Calculated properties

| Formula | Space group | measured | Method | Remark | E_f [eV per atom] |
|---|---|---|---|---|---|
| Nb2SnGeO8 | Cmm2 | - | TPSS | doubtful: it includes the strain energy of another functional's geometry | -2.00 |
| InBN2 | #187 | - | optB86b-vdW | - | 1.08 |
| D024 Pt3Hf | #194 | formation enthalpy = -513 kJ/mol (298 K) | vdW-DF-cx | doubtful: it includes the strain energy of another functional's geometry | -1.10 |
| ordered Hf0.75Ti0.25S2 | #115 | - | SevenNet-l3i5 (machine-learned potential) | - | -1.22 |